Al<sub>3</sub>In<sub>2</sub>ScN<sub>6</sub> in #157 by DFT-LDA (remark: doubtful) → directional harmonic mean hole mass ⟨1/m<sub>h</sub>*⟩⁻¹ 2.717 m_e
Al<sub>2</sub>PAs in #115, using the Ga<sub>2</sub>PAs cell parameters by GGA-PBEsol → directional harmonic mean hole mass ⟨1/m<sub>h</sub>*⟩⁻¹ 0.287 m_e